| Compound | Symmetry | System | Functional | Remark | Result |
|---|---|---|---|---|---|
| 2H-tungsten diselenide | P6₃/mmc | point defect In_W | r²SCAN+rVV10 | this charge state isn't settled | closest indium–selenium distance, charge state -1 2.65 Å; displacement of In from the lattice site in charge state -1 0.07 Å |
| antimonselite (antimony triselenide) | - | point defect In_Sb, on the 4c site with 5 Se neighbours at a mean 2.84 Å | HSE06 hybrid DFT | - | closest indium–selenium distance, charge state 0 2.58 Å; displacement of In from the lattice site in charge state 0 0.44 Å; closest indium–selenium distance, charge state -2 2.95 Å; displacement of In from the lattice site in charge state -2 0.48 Å |
| In_Mo in free-standing monolayer 2H-MoSe₂ | - | - | HSE06 hybrid DFT | such sites, shapes and spins missed their lab check | nearest-neighbor distance of the In atom (to Se) in the -2 charge state 2.64 Å; net Bader charge of In in the -2 charge state 1.23 e |